SnPt3S2Se6 (space group P3m1)
functional: r²SCAN+D3(BJ)
heat of formation: -0.5 eV per atom

zinc-blende CdTe (space group F-43m)
functional: MS2
remark: doubtful: it includes the strain energy of another functional's geometry
heat of formation: -0.4 eV per atom
lab value: formation enthalpy = -92.47 kJ/mol

PdPt3As8 (space group R-3)
functional: DFT-PBEsol
heat of formation: -0.5 eV per atom

K5NaAu2O2 (space group I4/mmm)
functional: MACE-MPA-0 (machine-learned potential)
heat of formation: -0.8 eV per atom

WMo2S3Se3 (space group Cm)
functional: SevenNet-l3i5+D3(BJ) (machine-learned potential)
heat of formation: -0.8 eV per atom

Sb8Se6Te3S3, two-dimensional (2D) nanosheet
functional: PBEsol+D3(BJ)
remark: doubtful: it includes the strain energy of another functional's geometry
heat of formation: -0.1 eV per atom

Pb4S2SeTe (space group R3m)
functional: PET-OMAD-S (machine-learned potential)
heat of formation: -0.5 eV per atom

HfPtS4 (space group P2/m)
functional: optB86b-vdW
remark: doubtful: it includes the strain energy of another functional's geometry
heat of formation: -1.0 eV per atom

Ba3SrSi4N8 (space group Cm)
functional: revPBE+D3(BJ)
remark: doubtful: it includes the strain energy of another functional's geometry
heat of formation: -1.3 eV per atom

Ta2NbSi6 (space group C222)
functional: DFT-PBE
remark: doubtful: it includes the strain energy of another functional's geometry
heat of formation: -0.5 eV per atom

In4TeSeS2 (space group Pm)
functional: rev-vdW-DF2
heat of formation: -0.5 eV per atom

Fe3Sn (space group Fm-3m)
functional: DFT-PBEsol
heat of formation: 0.1 eV per atom

Li4NCl (space group R-3m)
functional: DFT-PBEsol
heat of formation: -0.9 eV per atom

BaPb3 (space group R-3m)
functional: DFT (LDA)
remark: doubtful: it includes the strain energy of another functional's geometry
heat of formation: -0.4 eV per atom
lab value: formation enthalpy = -42 kcal/mol (298 K)

ordered ZnSe0.5Te0.5 (space group P3m1)
functional: PBE+D3
remark: doubtful: it includes the strain energy of another functional's geometry
heat of formation: -0.5 eV per atom

Ti2TaRuO8 (space group Immm)
functional: DFT-PBEsol
heat of formation: -2.6 eV per atom

TiS (space group P-6m2)
functional: DFT (LDA)
heat of formation: -1.8 eV per atom
lab value: TiS (P63/mmc): formation enthalpy = -65 kcal/mol (298 K)

NbSnS3Se (space group Cm)
functional: PET-OMat-S (machine-learned potential)
remark: doubtful: it includes the strain energy of another functional's geometry
heat of formation: -0.6 eV per atom

AlSb (space group R-3m)
functional: MACE-MPA-0 (machine-learned potential)
remark: doubtful: it includes the strain energy of another functional's geometry
heat of formation: 0.2 eV per atom
lab value: AlSb (F-43m): formation enthalpy = -50.4 kJ/mol (298 K)

ordered Cd0.5Hg0.5Te (space group Cm)
functional: DFT-r2SCAN
heat of formation: -0.4 eV per atom

ScInGa2Al4O12 (space group P1)
functional: DFT-PBEsol
heat of formation: -2.7 eV per atom

In6C3Te2S (space group Cm)
functional: r²SCAN+D3(BJ)
remark: doubtful: it includes the strain energy of another functional's geometry
heat of formation: 0.3 eV per atom

InGaPAs (space group R3m)
functional: DFT-r2SCAN
remark: doubtful: it includes the strain energy of another functional's geometry
heat of formation: -0.4 eV per atom

GeSiN2O (space group P2_1)
functional: DFT-r2SCAN
remark: doubtful: it includes the strain energy of another functional's geometry
heat of formation: -1.3 eV per atom